Computed values

In5Al2P4As3 (space group R3m) (+1.6% biaxial strain in the (0001) plane) was studied in PET-OMAD-S+D3(BJ) (machine-learned potential), where its energy relative to the unstrained cell equals 4.989 meV/atom and its mean in-plane stress, positive in tension equals 2.056 GPa.
MnFeCo6B4 (space group Amm2) was studied in MACE-MPA-0 (machine-learned potential), where its shear modulus (Hill average) equals 126.7 GPa, its Young's modulus (Hill average) equals 315.8 GPa, its highest zone-centre vibration of the computed cell equals 524.5 cm⁻¹, its energy of mixing from MnCo3B2 and FeCo3B2 in the Fmm2 structure equals 4.006 meV/atom, its Poisson's ratio (Hill average) equals 0.246 and its longitudinal speed of sound in a polycrystal equals 6.827 km/s.